| compound | system | theory | remark | result |
|---|---|---|---|---|
| interstitial H near the interfaces of the Hf0.5Zr0.5O2/SiO2/Si(001) structure | 3.1 Å into the amorphous Hf0.5Zr0.5O2 from interface 2, the first interface of SiO2 with Hf0.5Zr0.5O2, bonded to 1 O at charge +1, bonded to 2 Hf + 1 Zr at charge -1 | TASK | one site in one model; the same calculation in HSE06 missed its lab check | transition level above valence band of Si (+1/-1) 0.43 eV |
| missing Si atom close to the HfO2/Si(001) heterointerface | 0.3 Å into the Si from interface 2, the lower (001) face of Si against HfO2, at a site bonded to 2 O + 2 Si | r2SCAN | one site in one model; one charge is only metastable; the defect moves or rebonds away from this site; includes a wider rearrangement of the stack; the same calculation in HSE06 missed its lab check | transition level above valence band of Si (+2/+1) 0.93 eV; transition level above valence band of Si (+1/0) -1.12 eV |
| vacant O site near the interface of the HfO2/SiO2 stack on the (001) face of Si | 2.8 Å into amorphous HfO2 from interface 3 (the second SiO2/HfO2 interface), site bonded to 4 Hf | r2SCAN | one site in one model; a metastable level in HSE06; a nearby site is lower; a lower state of another sort isn't counted; the same calculation in HSE06 missed its lab check | transition level above valence band of Si (+1/0) 0.13 eV |
| O-vacancy defect near the interface between SiO2 and Si(110) | at a depth of 3.4 Å in amorphous SiO2 from interface 2, 2-fold coordinated by Si | HSE06 | one site in one model; a metastable level; the carrier is trapped on other atoms nearby; its rebonding leaves an atom further out short of a bond; this method missed its lab check | transition level above valence band of Si (+2/+1) 0.42 eV; transition level below conduction band of Si (+2/+1) 0.71 eV; transition level above valence band of amorphous SiO2 (+2/+1) 4.02 eV; transition level below conduction band of amorphous SiO2 (+2/+1) 3.46 eV |
| interstitial Si near the interface of Si4O5N2 on Si(001) | 0.3 Å into the amorphous Si4O5N2 from interface 1, bonded to 1 N + 3 Si at charge +2, bonded to 1 O + 2 Si at charge -2 | HISS | one site in one model; a metastable level in HSE06; includes a wider rearrangement of the stack; the defect moves or rebonds away from this site; not converged with the cell's size; the same calculation in HSE06 missed its lab check | transition level above valence band of Si (+2/+1) 0.38 eV |
| H interstitial near the Si(001) interface with Al2O3 | d = 3.7 Å into Si from interface 1, upper Al2O3/Si(001) face, 2-fold Si coordination for q = +1, 1-fold for q = -1 | HSE06 | one site in one model; its depth differs with its charge; this method missed its lab check | transition level above valence band of Si (+1/0) 0.75 eV; transition level below conduction band of Si (+1/0) 0.38 eV; transition level above valence band of amorphous Al2O3 (+1/0) 2.94 eV; transition level below conduction band of amorphous Al2O3 (+1/0) 2.49 eV |
| B on Si's site with added H near the interface of Si3N4 on Si(001) | 9.3 Å into the Si from interface 1 | HISS | one site in one model; one charge is only metastable; the same calculation in HSE06 missed its lab check | transition level above valence band of Si (0/-1) 1.58 eV |
| near-interface Si vacancy with added H at Si2N2O on Si(001) | Si side of interface 1, d = 3.5 Å | HSE06 | one site in one model; a broken-symmetry spin state; this method missed its lab check | transition level above valence band of Si (+1/0) 0.07 eV; transition level above valence band of Si (0/-1) 0.76 eV |